Simulation summary

Compound & Symmetry & Case & Theory & Remark & Result \\
\hline
CaAl3Zn & I4mm & - & GGA-PBEsol & - & ΔE$_{f}$ -0.27 eV atom⁻¹ \\
orthorhombic AlBNSb & Pmm2 & - & r2SCAN+SOC & - & density of states N(E) averaged over approximately E$_{F}$ ± 0.2 eV 0.233 states/eV per atom; mean Fermi velocity ⟨v$_{F}$⟩ 7.436 10⁵ m/s \\
tetragonal Pd$_{2}$CuAu & P4/mmm & - & GGA-PBEsol & - & incompressibility 189 GPa \\
monoclinic YInGe$_{2}$O$_{7}$ & C2 & -1% biaxial strain in the (001) plane & GGA-PBEsol & - & calculated smallest valence-to-conduction band gap at the same k-point 2.974 eV \\
trigonal RbCsZn$_{2}$As$_{2}$ & P$\bar{3}$m1 & - & DFT-LDA & without LO-TO splitting & top zone-centre optical mode 246 cm⁻¹ \\
rhombohedral AlGaSnI$_{6}$ & R3 & -0.5% uniaxial strain along [1-100] & vdW-DF-cx & - & calculated bandgap energy 2.13 eV \\
orthorhombic RhPt$_{2}$Zn & Cmmm & -4.5% biaxial strain in the (001) plane, other dimensions held & DFT-LDA & - & density of states N(E) averaged over approximately E$_{F}$ ± 0.2 eV 0.681 states/eV per atom; mean Fermi velocity ⟨v$_{F}$⟩ 5.459 10⁵ m/s; strain energy 126.1 meV/atom; average of the two in-plane principal stresses (tension taken as positive) -36.42 GPa \\
Ga3Al3TeSe2S3 & P31m & +2% biaxial strain in the (0001) plane & PET-OMat-S+D3(BJ) (machine-learned potential) & - & volume per atom 24.3 Å³ per atom \\
trigonal Zr$_{3}$S$_{2}$Se$_{4}$ & P3m1 & - & rVV10 & - & ΔE$_{f}$ -1.44 eV atom⁻¹ \\
monoclinic ZrTi$_{2}$S$_{3}$H$_{3}$Br$_{3}$ & Cm & - & r2SCAN+D3(BJ) & - & volume per atom 16.4 Å³ per atom \\
orthorhombic Al$_{3}$In$_{5}$ & Amm2 & - & r2SCAN meta-GGA & - & ΔE$_{f}$ 0.20 eV atom⁻¹ \\
tetragonal In$_{2}$AlP$_{2}$As & I$\bar{4}$m2 & - & GFN1-xTB (tight binding) & without LO-TO splitting & top zone-centre optical mode 364 cm⁻¹ \\